Simulation summary

- Y2C/F-terminated diamond(111): r²SCAN interface energy -7.10 J/m^2
- RuO2/BeTe(110): r2SCAN with HSE06 band edges (remark: this method failed a lab check: a barrier's change between two contacts on one III–V crystal; this method failed a lab check: a barrier's change between two nitrides or other such compounds on Si or Ge) barrier height ΦBn 2.16 eV, barrier height ΦBp 0.25 eV
- P-4m2 AlInP2(001) [zincblende (100)] on C2/c CaAl4O7(100): r2SCAN+rVV10 with HSE06 band edges band offset VBM(AlInP2) − VBM(CaAl4O7) 2.83 eV, band offset CBM(AlInP2) − CBM(CaAl4O7) -0.86 eV
- Ta(110) [Im-3m]/KPrTe2(10-14) [R-3m]: r2SCAN+rVV10 with HSE06 band edges (remark: this method failed a lab check: a barrier's change between two metals on one substrate; 4f levels left out) barrier height ΦBn 0.38 eV, barrier height ΦBp 1.22 eV
- R-3c Ti2O3(0001) on P63/mmc InSe(0001): r2SCAN+rVV10 shortest nearest-neighbour distance across the interface 2.56 angstrom, interface dipole potential 0.21 eV
- ZrN(100) [Fm-3m]/Ga2O3(01-12) [R-3c]: r2SCAN+rVV10 with HSE06 band edges (remark: this method failed a lab check: a barrier's change between two metals on one substrate) barrier height ΦBn 0.09 eV, barrier height ΦBp 4.55 eV
- In3Au deposited on ZrO2: r²SCAN (remark: a learned potential made the glass) work function of the separated electrode 3.949 eV, work of adhesion Wad for rigid separation 0.442 J/m^2
- β-(AlxGa1−x)2O3 (x = 0.375)/β-(AlxGa1−x)2O3 (x = 0.75) interface, pseudomorphic on β-Al0.75Ga1.25O3(−201): a dielectric-dependent hybrid + SOC band offset CBM(β-Al1.5Ga0.5O3) − CBM(β-Al0.75Ga1.25O3) 0.653 eV, computed bandgap of β-Al0.75Ga1.25O3 5.946 eV, computed bandgap of β-Al1.5Ga0.5O3 6.859 eV